crystal & symmetry & case & theory & remark & result \\
\hline
Y-doped m-HfO$_{2}$ (P21/c, 6.25% cation substitution, charge-compensating vacancies at 1.56% of O sites, dopants sequentially filling neighboring cation planes normal to the polar-phase b axis) & - & Hf$_{30}$Y$_{2}$O$_{63}$ cell at its equilibrium lattice parameters & r2SCAN+rVV10 & not checked against measurements & VRH bulk modulus 188 GPa; G$_{H}$ 98 GPa \\
TiSi$_{2}$ grown by thermal ALD on Si-terminated C49 TiSi$_{2}$(021) (lattice axes ordered a < c < b) with the pulse sequence Ti(N(CH$_{3}$)$_{2}$)4 → SiH$_{3}$N(CH$_{3}$)$_{2}$ & - & doses: 10 Pa for 2 s then 100 Pa for 10 s, with 5 s purges & a mean-field microkinetic model on r2SCAN+rVV10//rev-vdW-DF2 (worse than guessing on published processes) & this model missed its lab check; the model has no sink for the precursor's carbon, so any that stays limits growth; no growth of TiSi2, with solid SiC favoured; that may be false, as this functional puts deposition too far uphill & net per-cycle Si growth at 400 °C 0.00 atoms/nm²; net per-cycle Ti growth at 400 °C 0.00 atoms/nm² \\
adsorbate-free Mo(110) & - & band of the symmetric Mo-Si stretch of SiH bonded to four Mo (one mode per cell) at the reacting site before the step SiH2* → SiH* + H* (earlier: SiH4 dissociates at its bond to H, then the fragment gives H to the face), supercell cross-section 1.1 nm² & r2SCAN+rVV10 & not checked against measurements & IR band intensity per simulation cell (electric field along the surface normal) 1.5 km/mol \\
loss of one H atom from adsorbed CH$_{2}$CHNCH$_{2}$ to the surface, forming CH$_{2}$NCHCH* and H*, on Al-terminated Ni$_{2}$Al$_{3}$(10$\bar{1}$1) & - & - & optB88-vdW//rev-vdW-DF2 & the same calculation in rev-vdW-DF2 missed its lab check & barrier height from the adsorbed reactant to the transition state 1.26 eV; E$_{TS}$ − E(gas-phase reactant) -2.03 eV \\
monoclinic ZrO$_{2}$ & P2$_{1}$/c, no. 14 & Si-for-Zr substitution next to a Sr-for-Zr substitution, charge -2, C1 symmetry, local vibrational mode: the highest of 3, mainly a stretch of O-Si & HSE06 at r2SCAN's lattice & its lab check passed, but had no case like this; the structure may be metastable in r2SCAN & vibrational frequency in the harmonic approximation 992 cm^-1 \\
BeO & P6$_{3}$mc, no. 186 & WZ, [10$\bar{1}$0] tension, other σ$_{ij}$ = 0 & r²SCAN & - & true axial stress σ$_{t}$ under 13.2% tensile strain 38.3 GPa; true axial stress σ$_{t}$ under 14.1% tensile strain 38.2 GPa; true axial stress σ$_{t}$ under 14.6% tensile strain 37.9 GPa; true axial stress σ$_{t}$ under 14.8% tensile strain 37.1 GPa; true axial stress σ$_{t}$ under 15% tensile strain 36.7 GPa \\
gaseous MoMe5 & - & name: pentamethylmolybdenum & binary-encounter-Bethe (BEB) theory on G0W0 levels//ωB97X-D3(BJ) & not checked against measurements & total electron-impact ionization cross section at 8 eV 0.0690 Å²; total electron-impact ionization cross section at 10 eV 0.446 Å²; total electron-impact ionization cross section at 12 eV 1.75 Å²; total electron-impact ionization cross section at 15 eV 4.67 Å²; total electron-impact ionization cross section at 20 eV 10.4 Å²; total electron-impact ionization cross section at 30 eV 17.8 Å² \\
amorphous In-Zn oxide (In:Zn = 1:2) & - & O atom (bonded to 4 In; 3.48 Å from the defect) at an O vacancy holding two H (charge +2; as one H on metal and a hydroxyl; the missing O was bonded to 2 In and 2 Zn; nearest metals In at 2.1 Å, Zn at 2.1 Å, Zn at 2.4 Å, In at 2.8 Å and Zn at 3.0 Å) & r²SCAN & not checked against measurements; a learned potential made the glass; without the cell's charged background, about 0.2 eV higher per unit of positive charge; with the core hole its sign may differ & O 1s BE shift (initial state only) vs. mean O BE of the defect-free film 0.18 eV; defect-induced initial-state shift in the O 1s binding energy of the same atom 0.09 eV \\